Computed values

Sr-substituted polar orthorhombic HfO$_{2}$ with Sr on 3.12% of cation sites and 1.56% of the O sites vacant to compensate it, (001) film, -1% biaxial strain, Hf$_{31}$SrO$_{63}$ SQS cell, homogeneous polarization switching via Pbcm with O crossing the cation planes; DFT-LDA (remark: the same calculation in r2SCAN+rVV10 missed its lab check; real films switch at far lower fields); intrinsic coercive field from the path's steepest slope (forward) 21.8 MV/cm; intrinsic coercive field from the path's steepest slope (backward) 20.9 MV/cm
polar orthorhombic (Pca21) Hf0.5Zr0.5O2 with La on 6.25% of the cation sites, Al on 6.25% of the cation sites and compensating vacancies on 3.12% of the O sites, stress-free, one quasi-random Hf14Zr14La2Al2O62 cell, uniform polarization reversal with the polar and spacer layers swapping roles; DFT-LDA (remark: the same calculation in r2SCAN+rVV10 missed its lab check; the polar phase is strongly distorted; includes an atom's hop to another site; real films switch at far lower fields); intrinsic coercive field from the path's steepest slope (forward) 6.0 MV/cm; intrinsic coercive field from the path's steepest slope (backward) 4.6 MV/cm
polar orthorhombic (Pca21) Hf0.5Zr0.5O2 with La on 6.25% of the cation sites and compensating vacancies on 1.56% of the O sites, (001) film at -2% biaxial strain, one quasi-random Hf15Zr15La2O63 cell, uniform polarization reversal through the tetragonal structure; DFT (PBEsol) (remark: the same calculation in r2SCAN+rVV10 missed its lab check; the tetragonal structure is distorted; real films switch at far lower fields); intrinsic coercive field from the path's steepest slope (forward) 16.8 MV/cm; intrinsic coercive field from the path's steepest slope (backward) 9.8 MV/cm
Cr-substituted polar orthorhombic ZrO$_{2}$ with Cr on 12.5% of cation sites and 3.12% of the O sites vacant to compensate it, fully relaxed, one Zr$_{28}$Cr$_{4}$O$_{62}$ SQS, uniform shift-across (SA) switching path through Pbcm, O passing through the cation planes; r2SCAN+rVV10 (remark: this method missed its lab check; includes an atom's hop to another site; real films switch at far lower fields); intrinsic coercive field from the path's steepest slope (forward) 19.7 MV/cm; intrinsic coercive field from the path's steepest slope (backward) 21.6 MV/cm
wurtzite GaN with In on 33.3% of the cation sites, (0001) film at +2% biaxial strain, one quasi-random Ga32In16N48 cell, uniform polarization reversal through the layered hexagonal structure; r2SCAN meta-GGA (remark: the same calculation in r2SCAN+rVV10 missed its lab check; real films switch at far lower fields); intrinsic coercive field from the path's steepest slope (forward) 33.7 MV/cm; intrinsic coercive field from the path's steepest slope (backward) 34.1 MV/cm
zinc- and vanadium-codoped wurtzite AlN, with 33.3% and 16.7% of cation sites occupied, respectively, zero pressure, single Al$_{24}$Zn$_{16}$V$_{8}$N$_{48}$ SQS realization, uniform (no nucleation or domain walls) switching through the layered hexagonal structure; DFT (PBEsol) (remark: the same calculation in r2SCAN+rVV10 missed its lab check; real films switch at far lower fields); intrinsic coercive field from the path's steepest slope (forward) 16.6 MV/cm; intrinsic coercive field from the path's steepest slope (backward) 17.0 MV/cm
wurtzite AlN with B on 4.17% of the cation sites, (0001) film at -3% biaxial strain, one quasi-random Al46B2N48 cell, uniform polarization reversal through the layered hexagonal structure; DFT (PBEsol) (remark: the same calculation in r2SCAN+rVV10 missed its lab check; real films switch at far lower fields); intrinsic coercive field from the path's steepest slope (forward) 50.3 MV/cm; intrinsic coercive field from the path's steepest slope (backward) 50.2 MV/cm
Al-substituted polar orthorhombic Hf$_{0.5}$Zr$_{0.5}$O$_{2}$ with Al on 6.25% of cation sites and 1.56% of the O sites vacant to compensate it, (001)-oriented film at -2% epitaxial strain, biaxial, one Hf$_{15}$Zr$_{15}$Al$_{2}$O$_{63}$ special quasirandom structure, uniform switching in which polar layers become spacers and vice versa; r2SCAN meta-GGA (remark: the same calculation in r2SCAN+rVV10 missed its lab check; real films switch at far lower fields); intrinsic coercive field from the path's steepest slope (forward) 9.3 MV/cm; intrinsic coercive field from the path's steepest slope (backward) 4.9 MV/cm
calcium- and silicon-codoped wurtzite GaN, with 25% and 25% of cation sites occupied, respectively, zero pressure, single Ga$_{24}$Ca$_{12}$Si$_{12}$N$_{48}$ SQS realization, uniform (no nucleation or domain walls) switching through the layered hexagonal structure; r2SCAN+rVV10 (remark: this method missed its lab check; real films switch at far lower fields); intrinsic coercive field from the path's steepest slope (forward) 36.8 MV/cm; intrinsic coercive field from the path's steepest slope (backward) 47.2 MV/cm
polar o-HfO$_{2}$ with 6.25% of the cations replaced by Te, zero stress, one Hf$_{30}$Te$_{2}$O$_{64}$ SQS supercell, coherent switching path through the t-phase; r2SCAN meta-GGA (remark: the same calculation in r2SCAN+rVV10 missed its lab check; the tetragonal structure is distorted; real films switch at far lower fields); intrinsic coercive field from the path's steepest slope (forward) 22.2 MV/cm; intrinsic coercive field from the path's steepest slope (backward) 22.5 MV/cm
Yb-substituted polar orthorhombic ZrO$_{2}$ with Yb on 6.25% of cation sites and 1.56% of the O sites vacant to compensate it, zero stress, one Zr$_{30}$Yb$_{2}$O$_{63}$ SQS supercell, coherent switching path through the t-phase; DFT (PBEsol) (remark: the same calculation in r2SCAN+rVV10 missed its lab check; real films switch at far lower fields); intrinsic coercive field from the path's steepest slope (forward) 7.6 MV/cm; intrinsic coercive field from the path's steepest slope (backward) 6.7 MV/cm
lanthanum-doped wurtzite GaN (16.7% of cation sites), zero pressure, single Ga$_{40}$La$_{8}$N$_{48}$ SQS realization, uniform (no nucleation or domain walls) switching through the layered hexagonal structure; r2SCAN+rVV10 (remark: this method missed its lab check; real films switch at far lower fields); intrinsic coercive field from the path's steepest slope (forward) 32.9 MV/cm; intrinsic coercive field from the path's steepest slope (backward) 32.5 MV/cm